NH4At (#44), under biaxial strain of +2% in the (001) plane, other dimensions fixed / DFT (r2SCAN) / lowest optical phonon at the zone centre (negative if imaginary) -107.7 cm⁻¹ / mean electronic relative permittivity 3.014 / long-wavelength refractive index (mean over directions) 1.736
La2Pd2Sn (#71) / PET-OMat-S (machine-learned potential) / lowest optical phonon at the zone centre (negative if imaginary) 69.68 cm⁻¹